crystal & case & theory & remark & average energy per atom needed to remove all atoms of the cluster from the surface to vacuum as free atoms [eV] \\
\hline
2-atom nickel nucleus on the clean InP(110) surface & minimum-energy geometry found, adsorbate–surface reaction allowed & rev-vdW-DF2 & the same calculation in r2SCAN+rVV10 missed its lab check; an atom lies within the surface; it reacts with the surface, and a lower structure may well be missing; the program warned about an electronic state & 4.60 \\
2-atom molybdenum cluster on an unsupported MoS2 monolayer with one out of 16 upper-layer S atoms missing & lowest total energy among the structures sampled, no cluster-surface reaction & HSE06+D3(BJ)//r2SCAN+rVV10 & the same calculation in r2SCAN+rVV10 missed its lab check; rests on an intact structure that is metastable against reacting with the surface; the program warned about an electronic state; the flat form isn't level & 3.93 \\